We ran r2SCAN meta-GGA on Zr$_2$Co$_3$Sn (P6$_3$/mmc, #194) and found that its worst-axis ρ$_{0λ}$ is 45.9 ×10⁻¹⁶ Ω m². We ran r2SCAN+rVV10 on C2H9N4O4PS (P-1) and found that its Bader volume averaged over C sites is 6.0 Å³, its Bader volume averaged over H sites is 2.4 Å³, its Bader volume averaged over P sites is 2.9 Å³, its Bader volume averaged over O sites is 16.9 Å³, its Bader volume averaged over N sites is 16.1 Å³ and its Bader volume averaged over S sites is 33.4 Å³. When Ca$_2$Pd$_2$Zn (C2/c, #15) is calculated with r2SCAN meta-GGA, the Fermi-level density of states is 0.42 per eV per atom. When La$_3$Rh$_2$Sn$_7$ (Cmmm, #65) is calculated with r2SCAN meta-GGA, the worst-axis ρ$_{0λ}$ is 43.9 ×10⁻¹⁶ Ω m². When ordered In$_{0.5}$Al$_{0.5}$S (C2/c, #15) is calculated with r2SCAN+rVV10, the energy spacing of the two uppermost valence bands is 0.83 eV. When HgGaAlTe$_2$Se$_2$ (C2, #5) is calculated with r2SCAN+rVV10, the electron m* at 4° relative to the a axis is 0.15 m_e, the electron m* (∥ b) is 0.20 m_e and the effective mass of electrons at an angle of 4° to the normal of the ab plane is 0.25 m_e. We ran r2SCAN meta-GGA on HfFe2Al10 (Cmcm) and found that its Fe–Al nearest-neighbor distance is 2.47 angstrom, its Al–Al nearest-neighbor distance is 2.54 angstrom and its Hf–Al nearest-neighbor distance is 2.98 angstrom. When In$_2$CrCl$_4$ (I4/mmm, #139) is calculated with r2SCAN+U+rVV10, the Cr–Cl nearest-neighbor distance is 2.42 angstrom and the In–Cl nearest-neighbor distance is 3.11 angstrom. When CuCoTiS$_4$ (Imma, #74) is calculated with r2SCAN meta-GGA, the Cu 3d orbital occupancy per atom is 9.6, the centre of gravity of the occupied Cu 3d states with respect to the Fermi energy is -2.60 eV, the Co 3d orbital occupancy per atom is 7.6, the centre of gravity of the occupied Co 3d states with respect to the Fermi energy is -2.16 eV, the Ti 3d orbital occupancy per atom is 2.6 and the centre of gravity of the occupied Ti 3d states with respect to the Fermi energy is -3.56 eV. We ran r2SCAN+rVV10 on RbCaBr$_2$F (P4/mmm, #123) and found that its Ca–F nearest-neighbor distance is 2.16 angstrom, its Ca–Br nearest-neighbor distance is 2.89 angstrom and its Rb–Br nearest-neighbor distance is 3.61 angstrom. We ran r2SCAN+U on In$_2$Nb$_6$VCl$_{18}$ (R$\bar{3}$, #148) and found that its electron density-of-states effective mass is 14 m_e, its 300 K effective density of conduction-band states N$_C$ is 1.4e+21 cm⁻³, its ΔE to next CB (same spin) is 0.00 eV, its energy separation to the opposite-spin conduction band minimum is 0.00 eV, its effective hole mass is 0.77 m_e and its density of states effective mass of holes is 0.71 m_e. When NH4CdPO4·H2O (Pnma) is calculated with r2SCAN+rVV10, the Bader volume averaged over N sites is 16.8 Å³, the Bader volume averaged over H sites is 2.3 Å³, the Bader volume averaged over Cd sites is 14.2 Å³, the Bader volume averaged over P sites is 2.8 Å³ and the Bader volume averaged over O sites is 15.8 Å³.